Computed values

## Ca<sub>4</sub>N<sub>2</sub>Se in Cmcm
r²SCAN+rVV10 results
remark: doubtful: it includes the strain energy of another functional's geometry
ΔH<sub>f</sub>: -1.4 eV per atom